crystal & system & method & remark & result \\
\hline
amorphous InGaZnO4 of low density (5.53 g/cm³) & In atom (with a share of the trapped electrons; neighbours O at 2.15, 2.22, 2.32 and 2.33 Å; nearest metal In at 2.92 Å; 2.92 Å from the defect) at interstitial H (charge -1; as a hydroxyl; nearest metals In at 2.5 Å, In at 2.7 Å, Zn at 2.7 Å, In at 2.7 Å and In at 2.9 Å) & LAK on r²SCAN geometries & such values missed their lab check, which had only other elements; a learned potential made the glass; metals trap two of the electrons, and in HSE06 such forms are almost never as stable as charge +1; includes a lasting rearrangement of the glass & quadrupole coupling C_Q of ¹¹⁵In -280 MHz; field-gradient asymmetry η 0.24 \\
In2O3 (amorphous) & In atom (bonded to 5 O at 2.05 to 2.40 Å), defect-free, quenched sample 2 & LAK on r²SCAN geometries & such values missed their lab check, which had only other elements; a learned potential made the glass; the sign means little, as η is near 1 & quadrupole coupling C_Q of ¹¹⁵In -219 MHz \\